formula, theory, remark, step-down hop rate per path at 25 °C [s⁻¹], step-down hop rate per path at 100 °C [s⁻¹], step-down hop rate per path at 250 °C [s⁻¹], step-down hop rate per path at 400 °C [s⁻¹]
a single Al adatom at an A step (with a square microfacet) of Mg(0001), transition-state theory on RPBE with r2SCAN+rVV10's prefactor, "the same calculation in r2SCAN+rVV10 missed its lab check on barriers; the adatom is metastable, as it's lower once it enters or rearranges the surface", 6.1e+06, 7.7e+07, 1.4e+09, 6.9e+09
"single manganese adatom at the B-type step edge, with its triangular microfacet, on iridium (111)", transition-state theory on PBEsol with r2SCAN+rVV10's prefactor, the same calculation in r2SCAN+rVV10 missed its lab check on barriers, 95000, 2.9e+06, 1.5e+08, 1.3e+09